Relaxed structures from a DFT study of Hf on Al's site next to Mg on Al's site in Al2O3 (R-3c)

They can include metastable forms and reference structures, such as a clean host or a free molecule. Learned potentials proposed many of the starting structures, and made any amorphous part.

A periodic cell (Al74HfMgO114), relaxed in DD-r2SCAN (32.2% exact exchange):
190
Lattice="4.7188 10.8976 -4.2966 7.0782 -9.5354 -4.2966 -11.797 -1.3622 -4.2966" pbc="T T T"
O -0.722 -1.468 -11.815
O 1.638 0.113 -11.818
O -0.913 1.365 -11.816
Al -0.002 0 -10.981
Al 0.003 -2.724 -10.503
Al -2.361 1.362 -10.501
Al 2.359 1.362 -10.502
O 0.913 -4.086 -9.662
O -1.631 -2.828 -9.666
O 3.073 -2.831 -9.673
O -3.989 -1.253 -9.673
O 0.722 -1.249 -9.67
O 5.443 -1.248 -9.675
O -1.446 0.001 -9.67
O 3.273 -0.003 -9.678
O -3.993 1.252 -9.665
O 0.722 1.253 -9.67
O 5.444 1.252 -9.679
O -1.639 2.832 -9.675
O 3.081 2.834 -9.672
O -3.8 4.079 -9.666
O 0.915 4.086 -9.67
O -1.641 5.34 -9.667
O -1.632 -5.326 -9.65
O -3.806 -4.067 -9.64
Al -4.721 -5.439 -8.821
Al 0 -5.445 -8.824
Al -2.356 -1.363 -8.836
Al 2.36 -1.363 -8.843
Al 7.082 -1.37 -8.835
Al -4.721 2.724 -8.826
Al -0.006 2.729 -8.84
Al 4.719 2.722 -8.845
Al -2.354 6.805 -8.822
Al -2.359 -4.089 -8.353
Al 2.354 -4.085 -8.357
Al -4.706 0.002 -8.356
Al -0.004 0.002 -8.361
Al 4.729 -0.012 -8.37
Al 9.441 0.002 -8.356
Al -2.366 4.089 -8.36
Al 2.362 4.093 -8.354
Al -4.717 -8.162 -8.333
Al -4.725 8.172 -8.341
O 4.013 1.461 -7.56
O -0.915 -9.537 -7.521
O -3.08 -8.285 -7.514
O -5.447 -6.7 -7.504
O -0.724 -6.703 -7.517
O -3.275 -5.444 -7.509
O 1.443 -5.446 -7.514
O -5.448 -4.201 -7.512
O -0.723 -4.197 -7.516
O 3.979 -4.192 -7.511
O -3.072 -2.616 -7.515
O 1.631 -2.613 -7.521
O 6.355 -2.611 -7.524
O -5.592 -1.392 -7.528
O -0.911 -1.358 -7.521
O 3.809 -1.376 -7.537
O 8.526 -1.347 -7.517
O -3.08 -0.113 -7.523
O 1.641 -0.115 -7.532
O 6.358 -0.112 -7.523
O -5.414 1.475 -7.507
O -0.736 1.473 -7.53
O 8.718 1.474 -7.519
O -3.269 2.729 -7.517
O 1.437 2.724 -7.532
O 6.172 2.718 -7.523
O -5.44 3.975 -7.514
O -0.739 3.977 -7.545
O 4.007 3.982 -7.534
O 8.711 3.976 -7.517
O -7.793 5.566 -7.512
O -3.09 5.563 -7.524
O 1.638 5.559 -7.517
O -5.629 6.815 -7.508
O -0.918 6.81 -7.519
O -3.084 8.069 -7.526
Al 2.38 1.361 -6.756
Al -7.078 -6.816 -6.679
Al -2.36 -6.807 -6.68
Al 2.353 -6.81 -6.679
Al -4.701 -2.743 -6.681
Al -0.007 -2.726 -6.687
Al 4.726 -2.728 -6.692
Al 9.44 -2.703 -6.677
Al -2.368 1.36 -6.687
Al 7.087 1.354 -6.685
Al -4.722 5.449 -6.684
Al -0.013 5.442 -6.674
Al 4.718 5.472 -6.683
Al -2.355 9.537 -6.687
Al -7.02 1.417 -6.632
Al 2.359 -9.532 -6.204
Al -4.721 -5.454 -6.201
Al 0 -5.447 -6.205
Al 4.694 -5.434 -6.205
Al -7.033 -1.37 -6.185
Al -2.37 -1.37 -6.218
Al 2.363 -1.388 -6.227
Al 7.094 -1.369 -6.218
Al -4.698 2.737 -6.202
Al -0.033 2.737 -6.227
Al 4.746 2.73 -6.236
Al -9.455 2.778 -6.225
Al -2.368 6.815 -6.205
Al 2.367 6.828 -6.213
Al 7.087 6.794 -6.203
O 3.111 2.57 -5.476
O 3.08 -8.062 -5.366
O 0.913 -6.811 -5.373
O 5.612 -6.805 -5.36
O -1.637 -5.559 -5.374
O 3.074 -5.559 -5.365
O -8.705 -3.978 -5.37
O -3.994 -3.98 -5.369
O 0.725 -3.975 -5.375
O 5.437 -3.978 -5.364
O -6.158 -2.733 -5.365
O -1.448 -2.722 -5.382
O 3.275 -2.732 -5.369
O -8.713 -1.459 -5.397
O -3.996 -1.477 -5.369
O 0.72 -1.476 -5.376
O 5.462 -1.498 -5.381
O -1.666 0.104 -5.379
O 3.142 0.051 -5.413
O 0.856 1.322 -5.418
O -8.53 1.359 -5.385
O -3.808 1.363 -5.366
O 5.647 1.354 -5.377
O -1.656 2.609 -5.37
O -3.995 4.204 -5.367
O 0.599 4.208 -5.402
O 5.448 4.19 -5.37
O -1.482 5.474 -5.363
O 3.362 5.566 -5.413
O 0.728 6.704 -5.374
O 5.487 6.717 -5.362
O 3.084 8.303 -5.373
O 0.91 9.537 -5.372
O 7.784 -5.552 -5.328
O -6.339 0.113 -5.344
O -6.332 2.618 -5.344
Al -0.074 -0.043 -4.553
Al 4.797 -0.047 -4.559
Mg 2.35 4.188 -4.623
Al 4.709 -8.171 -4.524
Al -2.354 -4.087 -4.535
Al 2.354 -4.09 -4.531
Al -9.44 0.007 -4.525
Al -4.709 -0.002 -4.524
Al -2.36 4.1 -4.533
Al 4.719 8.157 -4.529
Al 2.357 -6.812 -4.057
Al -4.718 -2.73 -4.055
Al 0.001 -2.729 -4.065
Al 4.716 -2.739 -4.06
Al -2.372 1.376 -4.059
Al 0.008 5.441 -4.053
Al 4.707 5.439 -4.061
Al -7.074 1.36 -4.041
Hf 2.368 1.408 -3.956
O -0.908 -4.072 -3.253
O 1.638 -5.343 -3.222
O 3.804 -4.09 -3.217
O -3.086 -2.835 -3.224
O 1.639 -2.849 -3.224
O -5.437 -1.255 -3.223
O -0.759 -1.264 -3.232
O 4 -1.243 -3.227
O 1.376 -0.132 -3.192
O -3.275 0.006 -3.22
O -0.721 1.247 -3.224
O -5.44 1.252 -3.21
O 4.17 1.254 -3.183
O -3.092 2.837 -3.217
O -0.949 4.099 -3.207
O 3.835 4.077 -3.179
O 1.601 5.409 -3.162
O 1.517 2.94 -3.131
Al -2.378 -1.365 -2.384
Al 2.373 -1.423 -2.351
Al -0.078 2.749 -2.33
Al -0.027 -0.027 -1.887
O 0.914 -1.374 -1.054
O -1.648 -0.103 -1.07
O 0.715 1.459 -1.075

A periodic cell (Al74HfMgO114, charge -1, net moment 1 μB), relaxed in DD-r2SCAN (32.2% exact exchange):
190
Lattice="4.7188 10.8976 -4.2966 7.0782 -9.5354 -4.2966 -11.797 -1.3622 -4.2966" pbc="T T T"
O -0.728 -1.474 -11.817
O 1.634 0.114 -11.826
O -0.911 1.363 -11.817
Al 0.003 -0.004 -10.977
Al 0.006 -2.728 -10.506
Al -2.352 1.363 -10.5
Al 2.359 1.362 -10.511
O -1.633 -5.329 -9.66
O -3.799 -4.081 -9.664
O 0.912 -4.095 -9.669
O -1.631 -2.834 -9.67
O 3.076 -2.836 -9.672
O -3.979 -1.254 -9.678
O 0.718 -1.264 -9.692
O 5.443 -1.248 -9.673
O -1.444 -0.004 -9.673
O 3.274 0.002 -9.673
O 0.723 1.249 -9.673
O -3.979 1.254 -9.661
O 5.453 1.254 -9.692
O -1.635 2.84 -9.672
O 3.079 2.835 -9.673
O -3.803 4.082 -9.664
O 0.906 4.096 -9.692
O -1.643 5.343 -9.669
Al 0.003 -5.45 -8.825
Al -4.723 -5.437 -8.823
Al -2.353 -1.362 -8.834
Al 2.347 -1.365 -8.829
Al 7.074 -1.357 -8.834
Al -4.713 2.72 -8.83
Al 0.003 2.735 -8.829
Al 4.726 2.715 -8.829
Al -2.362 6.809 -8.825
Al -2.355 -4.091 -8.356
Al 2.358 -4.095 -8.354
Al -4.707 -0.002 -8.357
Al 0.004 -0.007 -8.35
Al 4.721 0.007 -8.35
Al 9.438 0.006 -8.356
Al -2.367 4.091 -8.354
Al 2.351 4.085 -8.35
Al -4.716 -8.166 -8.344
Al -4.727 8.172 -8.344
O 1.603 -0.222 -7.553
O 4.109 1.499 -7.553
O 1.365 2.809 -7.553
O -0.916 -9.539 -7.529
O -3.079 -8.284 -7.529
O -5.447 -6.7 -7.513
O -0.724 -6.705 -7.52
O 1.445 -5.458 -7.52
O -3.272 -5.444 -7.52
O -5.444 -4.208 -7.516
O -0.721 -4.204 -7.52
O 3.989 -4.197 -7.517
O 1.637 -2.661 -7.516
O -3.073 -2.626 -7.52
O 6.358 -2.611 -7.522
O -5.566 -1.409 -7.532
O -0.924 -1.373 -7.524
O 3.818 -1.383 -7.543
O 8.529 -1.349 -7.52
O -3.081 -0.115 -7.522
O 6.369 -0.114 -7.524
O -5.413 1.484 -7.512
O -0.748 1.471 -7.543
O 8.719 1.478 -7.52
O -3.27 2.729 -7.517
O 6.204 2.748 -7.516
O -5.435 3.98 -7.515
O -0.764 3.999 -7.516
O 4.007 3.998 -7.543
O 8.723 3.98 -7.52
O -7.791 5.562 -7.516
O -3.09 5.564 -7.52
O 1.632 5.572 -7.524
O -5.631 6.806 -7.513
O -0.921 6.812 -7.52
O -3.085 8.065 -7.52
Al -7.076 -6.814 -6.678
Al -2.365 -6.812 -6.68
Al 2.356 -6.813 -6.678
Al -4.699 -2.747 -6.681
Al 0.003 -2.731 -6.686
Al 4.721 -2.723 -6.686
Al 9.447 -2.696 -6.681
Al -7.032 1.392 -6.654
Al -2.36 1.359 -6.686
Mg 2.359 1.362 -6.728
Al 7.082 1.368 -6.686
Al -0.008 5.449 -6.686
Al 4.716 5.45 -6.686
Al -4.719 5.452 -6.678
Al -2.358 9.54 -6.68
Al 2.358 -9.528 -6.209
Al -4.725 -5.453 -6.209
Al -0.003 -5.457 -6.204
Al 4.702 -5.437 -6.207
Al -7.04 -1.367 -6.198
Al -2.369 -1.377 -6.217
Al 2.363 -1.367 -6.226
Al 7.094 -1.363 -6.217
Al -4.7 2.732 -6.207
Al -0.006 2.723 -6.226
Al 4.72 2.729 -6.226
Al -9.453 2.76 -6.198
Al -2.365 6.817 -6.204
Al 2.351 6.825 -6.217
Al 7.075 6.79 -6.207
O 3.089 -8.06 -5.372
O 0.917 -6.815 -5.375
O 5.62 -6.799 -5.364
O -1.641 -5.56 -5.377
O 3.077 -5.559 -5.368
O -8.72 -3.993 -5.364
O -3.999 -3.982 -5.373
O 0.716 -3.993 -5.365
O 5.439 -3.982 -5.367
O -6.158 -2.733 -5.364
O -1.456 -2.739 -5.381
O 3.275 -2.743 -5.371
O -8.708 -1.487 -5.381
O -3.995 -1.481 -5.367
O 0.705 -1.502 -5.378
O 5.477 -1.505 -5.372
O 3.194 -0.016 -5.369
O -1.683 0.095 -5.372
O 0.748 1.328 -5.369
O -8.516 1.375 -5.381
O -3.809 1.366 -5.367
O 5.666 1.362 -5.378
O -6.339 2.618 -5.364
O -1.654 2.621 -5.371
O 3.135 2.774 -5.369
O -3.994 4.201 -5.368
O 0.706 4.226 -5.378
O 5.455 4.208 -5.371
O -1.457 5.462 -5.365
O 3.283 5.495 -5.372
O 0.715 6.716 -5.381
O 5.446 6.701 -5.367
O 3.073 8.286 -5.367
O 0.91 9.54 -5.373
O 7.789 -5.541 -5.338
O -6.334 0.111 -5.338
Al -9.438 0 -4.571
Al 4.718 -8.17 -4.529
Al -2.363 -4.093 -4.537
Al 2.352 -4.09 -4.533
Al -0.075 -0.05 -4.548
Al -4.707 -0.003 -4.526
Al 4.799 -0.04 -4.548
Al -2.359 4.093 -4.533
Al 2.353 4.176 -4.548
Al 4.71 8.164 -4.526
Al 2.366 -6.808 -4.058
Al -4.725 -2.727 -4.059
Al -0.008 -2.734 -4.06
Al 4.711 -2.736 -4.059
Al -2.366 1.373 -4.059
Al 4.731 5.448 -4.059
Al -0.005 5.459 -4.06
Al -7.074 1.355 -4.047
Hf 2.359 1.362 -3.975
O 1.639 -5.344 -3.22
O -0.919 -4.086 -3.225
O 3.804 -4.095 -3.218
O 1.632 -2.866 -3.216
O -3.097 -2.837 -3.223
O -5.439 -1.256 -3.223
O -0.797 -1.287 -3.235
O 4.01 -1.265 -3.198
O 1.314 -0.205 -3.199
O -3.282 0.007 -3.219
O -0.742 1.246 -3.198
O 4.239 1.24 -3.199
O -5.439 1.256 -3.216
O -3.09 2.839 -3.218
O 1.525 3.051 -3.199
O -0.939 4.106 -3.216
O 3.809 4.105 -3.198
O 1.643 5.419 -3.235
Al -2.389 -1.368 -2.385
Al 2.362 -1.418 -2.358
Al -0.05 2.749 -2.358
Al -0.024 -0.031 -1.901
O -1.647 -0.112 -1.067
O 0.707 1.473 -1.084
O 0.903 -1.382 -1.042

A periodic cell (Al74HfMgO114), relaxed in r2SCAN:
190
Lattice="4.7594 10.9914 -4.332 7.1392 -9.6175 -4.332 -11.8986 -1.3739 -4.332" pbc="T T T"
O -0.728 -1.481 -11.912
O 1.652 0.114 -11.915
O -0.922 1.377 -11.912
Al -0.002 0 -11.073
Al 0.003 -2.747 -10.588
Al -2.382 1.374 -10.585
Al 2.379 1.374 -10.587
O 3.099 -2.856 -9.753
O -4.024 -1.263 -9.753
O 5.49 -1.259 -9.754
O 3.301 -0.003 -9.757
O 5.491 1.262 -9.759
O -1.653 2.856 -9.755
O 3.108 2.859 -9.751
O -1.647 -5.372 -9.729
O -3.838 -4.103 -9.719
O 0.921 -4.121 -9.742
O -1.646 -2.852 -9.746
O 0.728 -1.259 -9.749
O -1.458 0.001 -9.75
O -4.028 1.262 -9.744
O 0.728 1.263 -9.749
O -3.833 4.114 -9.745
O 0.923 4.121 -9.749
O -1.655 5.386 -9.747
Al -4.761 -5.486 -8.896
Al 0 -5.491 -8.899
Al -2.376 -1.374 -8.91
Al 2.38 -1.374 -8.918
Al 7.143 -1.381 -8.91
Al -4.762 2.747 -8.9
Al 4.759 2.745 -8.92
Al -0.006 2.752 -8.914
Al -2.375 6.864 -8.897
Al -4.757 -8.233 -8.399
Al -2.379 -4.124 -8.42
Al 2.374 -4.12 -8.423
Al -4.748 0.002 -8.422
Al -0.004 0.002 -8.427
Al 4.77 -0.013 -8.437
Al 9.523 0.002 -8.423
Al -2.386 4.124 -8.426
Al 2.382 4.128 -8.42
Al -4.766 8.243 -8.408
O -0.923 -9.619 -7.583
O -3.107 -8.357 -7.576
O -5.494 -6.758 -7.566
O -0.73 -6.761 -7.579
O -3.303 -5.492 -7.571
O 1.456 -5.493 -7.576
O -5.494 -4.238 -7.574
O -0.729 -4.233 -7.578
O 4.014 -4.229 -7.573
O -3.099 -2.638 -7.577
O 1.646 -2.636 -7.583
O 6.41 -2.634 -7.586
O -5.643 -1.403 -7.59
O -0.92 -1.37 -7.584
O 3.842 -1.388 -7.6
O 8.6 -1.36 -7.579
O -3.107 -0.114 -7.585
O 1.655 -0.115 -7.594
O 6.412 -0.114 -7.585
O -5.463 1.488 -7.569
O -0.742 1.486 -7.592
O 4.047 1.474 -7.622
O 8.793 1.487 -7.581
O 1.45 2.747 -7.593
O 6.225 2.741 -7.585
O -3.298 2.752 -7.579
O -5.487 4.009 -7.576
O -0.745 4.011 -7.607
O 4.042 4.016 -7.595
O 8.786 4.01 -7.579
O -7.86 5.614 -7.574
O -3.116 5.61 -7.586
O 1.653 5.607 -7.579
O -5.678 6.874 -7.57
O -0.926 6.868 -7.581
O -3.11 8.138 -7.587
Al 2.401 1.372 -6.811
Al -7.139 -6.875 -6.736
Al -2.38 -6.866 -6.737
Al 2.374 -6.869 -6.736
Al -4.742 -2.765 -6.738
Al 4.767 -2.752 -6.75
Al -0.007 -2.749 -6.744
Al 9.52 -2.727 -6.735
Al -7.083 1.43 -6.688
Al -2.388 1.372 -6.744
Al 7.147 1.366 -6.742
Al -4.763 5.496 -6.741
Al -0.012 5.488 -6.731
Al 4.758 5.52 -6.739
Al -2.375 9.619 -6.744
Al 2.379 -9.614 -6.253
Al -4.762 -5.5 -6.25
Al 0 -5.494 -6.254
Al 4.735 -5.481 -6.254
Al -2.39 -1.382 -6.267
Al 2.383 -1.4 -6.276
Al 7.154 -1.381 -6.266
Al -9.535 2.801 -6.274
Al -4.739 2.76 -6.251
Al -0.033 2.762 -6.276
Al 4.787 2.753 -6.286
Al -2.388 6.874 -6.254
Al 2.388 6.887 -6.262
Al 7.148 6.853 -6.252
Al -7.095 -1.382 -6.234
O 3.167 0.05 -5.458
O 0.864 1.335 -5.463
O 3.138 2.59 -5.52
O 3.391 5.612 -5.459
O 3.107 -8.131 -5.41
O 0.921 -6.87 -5.417
O 5.66 -6.864 -5.404
O -1.651 -5.607 -5.418
O 3.101 -5.607 -5.409
O 7.851 -5.601 -5.373
O -8.78 -4.012 -5.414
O -4.028 -4.014 -5.413
O 0.732 -4.009 -5.419
O 5.484 -4.013 -5.408
O -6.21 -2.756 -5.409
O 3.303 -2.756 -5.414
O -1.46 -2.745 -5.426
O -8.787 -1.473 -5.439
O -4.031 -1.489 -5.413
O 0.726 -1.487 -5.419
O 5.508 -1.51 -5.425
O -6.395 0.114 -5.389
O -1.679 0.105 -5.423
O -8.604 1.373 -5.427
O -3.841 1.375 -5.41
O 5.694 1.365 -5.421
O -6.387 2.64 -5.388
O -1.67 2.632 -5.414
O -4.03 4.24 -5.411
O 0.605 4.245 -5.447
O 5.494 4.226 -5.414
O -1.494 5.521 -5.408
O 0.735 6.762 -5.418
O 5.534 6.775 -5.406
O 3.111 8.375 -5.417
O 0.919 9.619 -5.416
Mg 2.372 4.221 -4.663
Al 4.75 -8.241 -4.563
Al -2.374 -4.121 -4.575
Al 2.375 -4.125 -4.57
Al -9.521 0.007 -4.565
Al -4.75 -0.002 -4.564
Al -0.072 -0.041 -4.593
Al 4.834 -0.047 -4.599
Al -2.38 4.135 -4.572
Al 4.761 8.228 -4.569
Al 2.377 -6.87 -4.088
Al -4.758 -2.753 -4.086
Al 0.002 -2.752 -4.097
Al 4.757 -2.763 -4.091
Al -7.136 1.372 -4.072
Al -2.392 1.387 -4.09
Al 0.009 5.487 -4.084
Al 4.747 5.486 -4.092
Hf 2.388 1.422 -3.991
O -0.916 -4.106 -3.28
O -3.112 -2.859 -3.25
O 1.654 -2.872 -3.251
O -0.762 -1.273 -3.258
O 4.036 -1.254 -3.253
O 1.652 -5.388 -3.248
O 3.837 -4.126 -3.244
O -5.484 -1.266 -3.249
O 1.392 -0.127 -3.218
O -3.303 0.006 -3.247
O -5.487 1.262 -3.237
O -0.728 1.258 -3.25
O 4.198 1.265 -3.208
O -3.119 2.862 -3.243
O 1.533 2.959 -3.156
O -0.956 4.133 -3.234
O 3.867 4.114 -3.205
O 1.616 5.453 -3.188
Al -2.398 -1.377 -2.406
Al 2.395 -1.433 -2.373
Al -0.078 2.771 -2.351
Al -0.026 -0.026 -1.9
O 0.923 -1.385 -1.064
O -1.662 -0.104 -1.079
O 0.72 1.472 -1.082

A periodic cell (Al74HfMgO114, charge -1, net moment 1 μB), relaxed in r2SCAN:
190
Lattice="4.7594 10.9914 -4.332 7.1392 -9.6175 -4.332 -11.8986 -1.3739 -4.332" pbc="T T T"
O -0.734 -1.486 -11.915
O 1.648 0.115 -11.924
O -0.92 1.375 -11.913
Al 0.003 -0.004 -11.069
Al 0.006 -2.751 -10.591
Al -2.372 1.375 -10.584
Al 2.379 1.374 -10.599
O -1.645 -2.858 -9.75
O 3.103 -2.86 -9.751
O -4.014 -1.264 -9.757
O 0.724 -1.274 -9.772
O 5.49 -1.259 -9.752
O -1.456 -0.004 -9.753
O 3.302 0.002 -9.753
O 0.73 1.26 -9.753
O 5.5 1.264 -9.772
O -1.649 2.864 -9.751
O 3.106 2.859 -9.753
O 0.914 4.131 -9.772
O -1.647 -5.374 -9.74
O -3.832 -4.116 -9.744
O 0.92 -4.13 -9.749
O -4.014 1.265 -9.741
O -3.836 4.117 -9.744
O -1.657 5.389 -9.749
Al -4.763 -5.485 -8.898
Al 0.003 -5.497 -8.9
Al -2.373 -1.374 -8.909
Al 2.368 -1.375 -8.903
Al 7.135 -1.368 -8.909
Al -4.754 2.743 -8.905
Al 4.766 2.738 -8.903
Al 0.004 2.758 -8.903
Al -2.383 6.867 -8.9
Al -4.757 -8.238 -8.409
Al -2.375 -4.126 -8.423
Al 2.379 -4.13 -8.421
Al -4.748 -0.002 -8.424
Al 0.006 -0.007 -8.417
Al 4.762 0.008 -8.417
Al 9.519 0.006 -8.423
Al -2.386 4.126 -8.421
Al 2.371 4.119 -8.417
Al -4.767 8.243 -8.409
O -0.924 -9.622 -7.592
O -3.105 -8.355 -7.592
O -5.494 -6.758 -7.575
O -0.729 -6.761 -7.581
O -3.3 -5.491 -7.583
O 1.457 -5.505 -7.581
O -5.49 -4.244 -7.578
O -0.727 -4.24 -7.582
O 4.024 -4.233 -7.578
O 1.651 -2.683 -7.577
O -3.1 -2.648 -7.582
O 6.413 -2.633 -7.584
O -5.616 -1.42 -7.593
O -0.932 -1.385 -7.587
O 3.851 -1.393 -7.602
O 8.602 -1.36 -7.582
O 1.617 -0.223 -7.613
O -3.108 -0.116 -7.584
O 6.424 -0.115 -7.587
O -5.46 1.497 -7.575
O -0.752 1.483 -7.602
O 4.143 1.512 -7.613
O 8.794 1.49 -7.582
O -3.298 2.752 -7.578
O 1.378 2.832 -7.613
O 6.256 2.771 -7.577
O -5.481 4.014 -7.577
O -0.77 4.032 -7.577
O 4.039 4.031 -7.602
O 8.797 4.014 -7.582
O -7.858 5.611 -7.578
O -3.117 5.611 -7.582
O 1.646 5.62 -7.587
O -5.68 6.865 -7.575
O -0.929 6.87 -7.582
O -3.111 8.133 -7.581
Mg 2.379 1.374 -6.778
Al -7.137 -6.873 -6.735
Al -2.385 -6.871 -6.737
Al 2.375 -6.871 -6.735
Al -4.74 -2.771 -6.739
Al 0.003 -2.755 -6.744
Al 4.761 -2.746 -6.743
Al 9.528 -2.72 -6.739
Al -7.093 1.405 -6.711
Al -2.38 1.371 -6.743
Al 7.142 1.38 -6.744
Al -4.759 5.499 -6.735
Al -0.008 5.495 -6.744
Al 4.756 5.496 -6.743
Al -2.379 9.622 -6.737
Al 2.378 -9.611 -6.259
Al -4.766 -5.501 -6.259
Al -0.003 -5.504 -6.252
Al 4.742 -5.483 -6.256
Al -2.389 -1.388 -6.266
Al 2.383 -1.377 -6.273
Al 7.155 -1.375 -6.266
Al -0.004 2.746 -6.273
Al -4.74 2.756 -6.256
Al 4.76 2.752 -6.273
Al 7.136 6.848 -6.256
Al -2.385 6.876 -6.252
Al 2.371 6.884 -6.266
Al -7.101 -1.38 -6.248
Al -9.533 2.784 -6.248
O 3.115 -8.13 -5.417
O 0.925 -6.874 -5.419
O 5.667 -6.857 -5.408
O -1.655 -5.608 -5.42
O 3.103 -5.607 -5.412
O 7.857 -5.59 -5.385
O -8.795 -4.029 -5.408
O -4.033 -4.017 -5.418
O 0.722 -4.027 -5.409
O 5.486 -4.015 -5.411
O -6.21 -2.757 -5.408
O -1.468 -2.762 -5.425
O 3.304 -2.766 -5.415
O -8.779 -1.505 -5.423
O -4.029 -1.494 -5.412
O 0.711 -1.514 -5.423
O 5.523 -1.517 -5.417
O 3.214 -0.013 -5.405
O -6.39 0.112 -5.385
O -1.695 0.096 -5.417
O 0.761 1.344 -5.405
O -8.586 1.393 -5.422
O -3.841 1.377 -5.411
O 5.715 1.372 -5.423
O -6.392 2.641 -5.408
O -1.668 2.643 -5.415
O 3.163 2.79 -5.405
O -4.028 4.237 -5.412
O 5.502 4.244 -5.415
O 0.713 4.263 -5.423
O -1.469 5.509 -5.409
O 3.31 5.541 -5.417
O 0.721 6.774 -5.425
O 5.493 6.759 -5.411
O 3.1 8.357 -5.412
O 0.917 9.622 -5.418
Al 4.758 -8.24 -4.568
Al -2.384 -4.128 -4.577
Al 2.373 -4.125 -4.573
Al -9.519 0 -4.623
Al -4.749 -0.003 -4.566
Al -0.073 -0.048 -4.589
Al 4.837 -0.039 -4.589
Al -2.379 4.129 -4.573
Al 2.374 4.209 -4.589
Al 4.751 8.235 -4.566
Al 2.386 -6.867 -4.089
Al -4.766 -2.751 -4.091
Al -0.008 -2.758 -4.092
Al 4.752 -2.76 -4.09
Al -7.136 1.368 -4.077
Al -2.387 1.385 -4.09
Al -0.005 5.507 -4.092
Al 4.772 5.495 -4.09
Hf 2.379 1.374 -3.99
O -0.927 -4.121 -3.252
O -3.124 -2.862 -3.25
O -5.486 -1.267 -3.251
O -0.802 -1.297 -3.261
O 1.657 5.464 -3.261
O 1.653 -5.39 -3.246
O 3.837 -4.131 -3.245
O 1.646 -2.89 -3.243
O 4.045 -1.277 -3.224
O 1.327 -0.205 -3.231
O -3.311 0.007 -3.246
O -5.486 1.266 -3.243
O -0.749 1.256 -3.224
O 4.273 1.252 -3.231
O -3.116 2.863 -3.245
O 1.538 3.074 -3.231
O -0.947 4.141 -3.243
O 3.842 4.142 -3.224
Al -2.41 -1.38 -2.407
Al 2.383 -1.43 -2.379
Al -0.051 2.772 -2.379
Al -0.025 -0.031 -1.916
O 0.912 -1.392 -1.053
O -1.663 -0.114 -1.076
O 0.706 1.485 -1.091
